DFT results

Ba2SrSeO6 in Fm-3m, (110) surface, 5.9 Å film
functional: HSE06
E_vac − E_CBM: 2.27 eV

AgGaS2 in Pmn2_1, no. 31, (010)-oriented surface, 15.8 Å thick film
functional: v2-sregTM
E_vac − E_CBM: 4.92 eV

Ag2SnTe3 in Cmc21, (100) surface, 20.2 Å film
functional: HSE06
E_vac − E_CBM: 4.29 eV

Be2ZnTe3 in Cc, no. 9, (010)-oriented surface, 18.3 Å thick film
functional: r2SCAN
E_vac − E_CBM: 3.23 eV

SnPt2S2Se4 in C2/m, sheet, 2 layers
functional: r²SCAN+D3(BJ)
E_vac − E_CBM: 4.74 eV

Hf2ZrS4Se2, ultrathin sheet
functional: HSE12
remark: doubtful
E_vac − E_CBM: 4.75 eV

HgGa2Po4 in I-42m, no. 121, (101)-oriented surface, 11.0 Å thick film
functional: PBEsol
E_vac − E_CBM: 4.13 eV

CdZnGe2O6 in C2/c, (001) surface, 10.6 Å film
functional: HSE06
E_vac − E_CBM: 4.49 eV

CsO3Cl in R3m, no. 160, (11-20)-oriented surface, 6.3 Å thick film
functional: r²SCAN+rVV10
E_vac − E_CBM: 0.61 eV

PbCdZn2Se4 in I-4, (100) surface, 12.2 Å film
functional: PBEsol
remark: doubtful: the cells may differ in a second way, such as a distortion that only some of them made, so their differences needn't come from the stated change
E_vac − E_CBM: 4.30 eV

zinc-blende AlAs in F-43m, no. 216, (110)-oriented surface, 16.1 Å thick film
functional: PBEsol+D3(BJ)
E_vac − E_CBM: 4.38 eV
lab value: AlAs (F-43m): electron affinity 3.5 eV (approximate value)

SrBeAsH in P3m1, no. 156, (11-20)-oriented surface, 4.0 Å thick film
functional: PBEsol
E_vac − E_CBM: 2.67 eV

Hf2ZrTiSe8 in C2/m, no. 12, ultrathin sheet, number of layers: 3
functional: r²SCAN+D3(BJ)
E_vac − E_CBM: 5.36 eV

Pb2SnSTe2 in P-3m1, no. 164, (11-20)-oriented surface, 4.4 Å thick film
functional: LDA
E_vac − E_CBM: 3.71 eV

GeI2 in P-3m1, no. 164, ultrathin sheet, number of layers: 4
functional: HSE12s
E_vac − E_CBM: 3.62 eV

Al3As2Sb in Pmn2_1, no. 31, (010)-oriented surface, 12.4 Å thick film
functional: TASK
E_vac − E_CBM: 3.86 eV

Ga2AlPAs2 in Imm2, no. 44, (010)-oriented surface, 11.9 Å thick film
functional: HSE06
E_vac − E_CBM: 4.01 eV

AgTlO2 in R-3m, no. 166, (11-20)-oriented surface, 8.6 Å thick film
functional: MGGAC
E_vac − E_CBM: 5.03 eV

MgHgSe2 in Pna2_1, no. 33, (100)-oriented surface, 11.1 Å thick film
functional: r2SCAN
E_vac − E_CBM: 4.34 eV

Cs2PoAt6 in Fm-3m, no. 225, (111)-oriented surface, 20.7 Å thick film
functional: optB88-vdW
E_vac − E_CBM: 4.48 eV

Sr5Se4Te in I4/m, no. 87, (001)-oriented surface, 12.6 Å thick film
functional: BEEF-vdW
E_vac − E_CBM: 2.48 eV

Ga2AlAs3 in C2, (100) surface, 18.0 Å film
functional: PBEsol+D3
E_vac − E_CBM: 4.05 eV

Mg2MnCl6, neutral Mg-on-Cl antisite (next to 2 Mg and 1 Mn) in a sheet, periodic cell with 27 atoms
functional: LDA
remark: doubtful
E_vac − E_CBM: 4.69 eV

Rb2Cu2HfTe4 in C2/m, no. 12, (110)-oriented surface, 11.9 Å thick film
functional: PBEsol
E_vac − E_CBM: 3.65 eV

In2Ga3P4As in Cm, no. 8, (010)-oriented surface, 6.0 Å thick film
functional: MS-PBEl
E_vac − E_CBM: 4.60 eV

Cs2Te3 in Immm, no. 71, (100)-oriented surface, 4.4 Å thick film
functional: TASK
E_vac − E_CBM: 1.70 eV

ScSeCl in Pmmn, sheet, 3 layers
functional: LDA
E_vac − E_CBM: 4.75 eV

FrAsH in C2/m, no. 12, (010)-oriented surface, 11.5 Å thick film
functional: HSE06
E_vac − E_CBM: 1.67 eV

InGaSe2 in P3m1, no. 156, ultrathin sheet, number of layers: 3
functional: HSE06@PBE
remark: doubtful
E_vac − E_CBM: 4.17 eV

HfPt4S2Se8 in Cm, sheet, 1 layer
functional: r²SCAN+D3(BJ)
E_vac − E_CBM: 4.62 eV

LaCuO3 in Pbcm, no. 57, (100)-oriented surface, 8.0 Å thick film
functional: HISS
E_vac − E_CBM: 3.69 eV

TaWReS6 in Cm, sheet, 2 layers
functional: HSE06+D3(BJ)
remark: doubtful
E_vac − E_CBM: 4.31 eV